compound, symmetry, system, functional, remark, result
wurtsalt ZnZrN2, P3m1, -, DFT (PBEsol), -, calculated widest band gap in the vicinity of the Fermi level 2.064 eV; calculated energy of the lowest unoccupied state relative to the highest occupied state 2.064 eV
HfTiSSe3, Pm, "sheet, 3 layers", HISS+SOC, -, calculated bandgap 0.7 eV
BaSrPbF6, Imm2, -, AM05, doubtful: it includes the strain energy of another functional's geometry, E_form -3.3 eV/atom
tetragonal InAg3Ca, "I4mm, tetragonal", "(100)-oriented surface, film thickness 8.2 Å", HISS+SOC, doubtful, DOS near E_F (about ±0.2 eV) 0.417 states/eV per atom
rhombohedral AlPt2Y, "R-3m, rhombohedral", "(11-20)-oriented surface, film thickness 8.7 Å", DFT (r2SCAN), -, work function 4.3 eV
rhombohedral NbCu3SeTe3, "R3m, rhombohedral", "Sb-on-Se substitution, 1 in every 4 substituted", hybrid DFT (HSE06), -, calculated widest band gap in the vicinity of the Fermi level 1.399 eV; calculated energy of the lowest unoccupied state relative to the highest occupied state 0.000 eV
Na2CuF4, P21/c, "(010) surface, 9.2 Å film", CHGNet 0.3.0 (machine-learned potential), -, surface formation energy 0.4 J/m2
rhombohedral ordered Cs2S0.5Se0.5, "R-3m, rhombohedral", "neutral Cs monovacancy (10-fold site), supercell size: 24 atoms", hybrid DFT (HSE06), -, calculated widest band gap in the vicinity of the Fermi level 2.534 eV; net spin magnetisation per cell 1 μ_B; maximum site-projected spin moment 0.320 μ_B
CaLa2ThN4, I4/mmm, "(100) surface, 10.2 Å film", r2SCAN+D4, -, calculated bandgap 1.3 eV
rhombohedral LaK2RbI6, "R3, rhombohedral", "neutral I monovacancy (site 2 of 2), supercell size: 30 atoms", HISS, -, calculated widest band gap in the vicinity of the Fermi level 3.760 eV; calculated energy of the lowest unoccupied state relative to the highest occupied state 0.975 eV; net spin magnetisation per cell 1 μ_B; maximum site-projected spin moment 0.258 μ_B
orthorhombic InScYN3, "Pmmn, orthorhombic", "Pb-on-In substitution, 1 in every 8 substituted", MACE-MPA-0 (machine-learned potential), -, substitution energy E_sub 1.6 eV
Cs4Sn3PbBr12, I4/m, -, DFT (r2SCAN), -, E_form -1.5 eV/atom